Computed values

Formula & Space group & System & Method & Remark & Result \\
\hline
KNa2O(OH) & I4mm & K_i & r²SCAN with HSE06 band edges & - & E(+/0) - E_VBM 3.80 eV; E_CBM - E(+/0) 0.04 eV \\
GaGeTe & R-3m & F on Te's site, in the growth that favours it most & r²SCAN+rVV10 with HSE06 band edges & further charges may be stable & defect formation energy E^f for a mid-gap Fermi level 1.43 eV \\
Bi4O7 & P-1 & F on O's site, site 2i at 0.29 0.05 0.44, in equilibrium with the phases into which the crystal would decompose & r²SCAN with HSE06 band edges & - & defect formation energy E^f for a mid-gap Fermi level 0.26 eV \\
GeSiO4 & P3121 & F on O's site, site 6c at 0.13 0.72 0.79, in the growth that favours it most & r²SCAN with HSE06 band edges & - & defect formation energy of the +1 charge state for EF at the valence band edge -2.29 eV; defect formation energy of the 0 charge state for EF at the valence band edge 1.98 eV; defect formation energy of the -1 charge state for EF at the valence band edge 6.49 eV \\
PrHo3S6 (30-1) & P21/m & S-terminated, with 2 S beneath & DFT (r2SCAN) & - & outward relaxation of surface S atoms relative to the slab center -0.13 Å \\
zinc blende ZnSe & - & migration of the Si interstitial, q=+2 & hybrid DFT (HSE06) & this method missed its lab check & Em (3D) 0.70 eV \\
PdGeF6 & R-3 & (0001) surface, ending in half a plane of Pd over 3 F & DFT (r2SCAN) & - & outward relaxation of surface Pd atoms relative to the slab center -1.14 Å \\
cubic Y2O3 & Ia-3 & Hf on Y's site next to Si on Y's site & PBE0 & - & pairing energy (Hf_Y^{+} + Si_Y^{2+} -> (Hf_Y–Si_Y)^{3+}, energy cost of separating the pair) -0.26 eV; pairing energy (Hf_Y^{+} + Si_Y^{+} -> (Hf_Y–Si_Y)^{2+}, energy cost of separating the pair) -0.08 eV; pairing energy (Hf_Y^{+} + Si_Y^{-} -> (Hf_Y–Si_Y)^{0}, energy cost of separating the pair) 0.57 eV; pairing energy (Hf_Y^{0} + Si_Y^{-} -> (Hf_Y–Si_Y)^{-}, energy cost of separating the pair) 0.69 eV; pairing energy (Hf_Y^{-} + Si_Y^{-} -> (Hf_Y–Si_Y)^{2-}, energy cost of separating the pair) 0.66 eV \\
La2Zn2O5 & Pnma & V_La, at the chemical potential limit most favorable to the defect & r²SCAN with HSE06 band edges & further charges may be stable & defect formation energy of the -3 charge state for EF at the valence band edge 3.93 eV \\
Y5Ir3 (0001) & P63/mcm & terminated by a half-occupied layer of Y, with Y3Ir3 beneath & DFT (r2SCAN) & - & surface energy γ 1.0 J/m² \\
Ga3AlO6 & P-1 & O_i & hybrid DFT (HSE06) & - & E(+/0) - E_VBM 1.19 eV; E_CBM - E(+/0) 3.44 eV; E(0/2-) - E_VBM 3.28 eV; E_CBM - E(0/2-) 1.35 eV \\
Cu2ZnSnS4 & I-4 & neutral Zn vacancy, Zn-rich & DFT (r2SCAN) & - & formation energy without structural relaxation 2.60 eV; change in total magnetization 0.0 μ_B \\